Crystal  Space group  Case  Method  Result
tetragonal Ni6Fe5Mn  P4/mmm, #123  -3% biaxial strain parallel to (001)  MACE-MPA-0 (machine-learned potential)  energy relative to the unstrained cell 16.79 meV/atom; mean in-plane stress, positive in tension -8.329 GPa
tetragonal ordered ZrIn1.5Al1.5  P-4m2, #115  uniaxial strain ε = -1.5% along [001]  PET-OMAD-S (machine-learned potential)  energy relative to the unstrained cell 1.255 meV/atom; uniaxial stress, positive in tension -1.368 GPa
monoclinic Ni3Fe2Mn  P2/m, #10  -2.25% biaxial strain parallel to (001)  MEAM (force field)  energy relative to the unstrained cell 12.42 meV/atom; mean in-plane stress, positive in tension -8.032 GPa
tetragonal TiSrO3  -  uniaxial strain ε = +2% along [001]  PBEsol+U  energy relative to the unstrained cell 3.750 meV/atom; uniaxial stress, positive in tension 5.028 GPa
trigonal Al3Cu2  P-3m1, #164  -1.6% biaxial strain parallel to (0001)  EAM (force field)  energy relative to the unstrained cell 3.603 meV/atom; mean in-plane stress, positive in tension -2.280 GPa
tetragonal InSc2Y2N5  I4/mmm, #139  +0.5% biaxial strain parallel to (001)  SevenNet-l3i5 (machine-learned potential)  energy relative to the unstrained cell 0.668 meV/atom; mean in-plane stress, positive in tension 1.596 GPa
rhombohedral AlScMgO4  R3m, #160  uniaxial strain ε = +1.6% along [11-20]  SevenNet-l3i5 (machine-learned potential)  energy relative to the unstrained cell 1.506 meV/atom; uniaxial stress, positive in tension 2.708 GPa
trigonal ordered Ge0.625Si0.375  P3m1, #156  uniaxial strain ε = -2.4% along [11-20]  Tersoff (force field)  energy relative to the unstrained cell 5.572 meV/atom; uniaxial stress, positive in tension -3.397 GPa
orthorhombic TiZr2HfO8  C222, #21  under +4.5% shear between [010] and [100]  PET-OMat-S (machine-learned potential)  energy relative to the unstrained cell 2.580 meV/atom; shear stress 1.304 GPa
rhombohedral ZnMgSi2O6  R3, #146  +1.5% biaxial strain parallel to (10-10)  PBEsol  energy relative to the unstrained cell 4.421 meV/atom; mean in-plane stress, positive in tension 5.489 GPa
tetragonal Ni5PtFe2  P4/mmm, #123  ε = +1% along [001], all other strain components zero  EAM (force field)  energy relative to the unstrained cell 0.713 meV/atom; uniaxial stress, positive in tension 2.015 GPa
orthorhombic ZnNa2Br4  Pnma, #62  -1.6% biaxial strain parallel to (001)  PET-OMat-S (machine-learned potential)  energy relative to the unstrained cell 1.088 meV/atom; mean in-plane stress, positive in tension -0.356 GPa